Simulation summary

crystal & symmetry & system & functional & remark & ionization energy [eV] \\
\hline
In2TeS & - & Se incorporated on the S sublattice (Se_S) in a sheet, site fraction 1/9 & PBEsol & doubtful & 5.63 \\
Ga2GeTe & I-42d & (110) surface, 16.8 Å film & HSE06 & - & 4.93 \\
Nb3TeI7 & P3m1 & sheet, number of layers: 2 & HSE06+D3(BJ) & doubtful & 4.59 \\
SrYCuS3 (strontium yttrium copper sulfide) & P21/m & (010) surface, film thickness 3.9 Å & r2SCAN+D3(BJ) & - & 4.94 \\
W2S3Te & Cm & sheet, number of layers: 1 & optB86b-vdW & doubtful & 5.99 \\
WMoS3Se & - & sheet & mTASK & doubtful & 5.86 \\
copper molybdate-III(001) & P-1 & film thickness 11.6 Å & r2SCAN & not the ground state & 6.87 \\
Zn3S2Se & Cmc21 & (110) surface, 11.3 Å film & vdW-DF2 & - & 6.28 \\
Pb2Sn2S3Se(10-10) & R-3m & film thickness 3.6 Å & HISS & - & 4.83 \\
KLiZnTe2 & C2/m & (100) surface, 18.0 Å film & HSE06 & - & 4.64 \\
strontium lanthanum gallate(100) & I4mm & film thickness 7.7 Å & r2SCAN+D3(BJ)-ATM & - & 4.89 \\
NaO3Cl & P213 & (110) surface, 9.3 Å film & HSE06 & - & 7.53 \\
SrMgZn2Ge2 (strontium magnesium zinc germanide) & P-3m1 & (11-20) surface, film thickness 8.6 Å & r2SCAN & - & 3.33 \\
TiP2O6F2 & P-3m1 & sheet, 2 layers & rVV10 & - & 7.97 \\
InAl2B2As5(010) & Cm & film thickness 3.8 Å & PBEsol & - & 5.41 \\
tin sesquiselenide(001) & Pnma & film thickness 21.4 Å & HSE06 & - & 5.48 \\
In3GaP3Sb(010) & Amm2 & film thickness 20.9 Å & HISS & - & 5.06 \\
MgBe2Zn2S5 (magnesium beryllium zinc sulfide) & R3m & (11-20) surface, film thickness 5.5 Å & r2SCAN & - & 6.43 \\
In2Ga4Te3S3 & - & sheet & HSE06 & doubtful & 6.05 \\
KCaAs (potassium calcium arsenide) & P4/nmm & (100) surface, film thickness 12.7 Å & r2SCAN & - & 3.53 \\
HfNH(110) & F-43m & film thickness 5.2 Å & TASK & - & 4.54 \\
SrCF & C2/m & (010) surface, 8.1 Å film & LDA & - & 4.52 \\
KLiO & Cmce & (001) surface, 9.6 Å film & HSEsol & - & 4.89 \\
NaBeP (sodium beryllium phosphide) & P-6m2 & (11-20) surface, film thickness 14.6 Å & PBEsol & - & 4.02 \\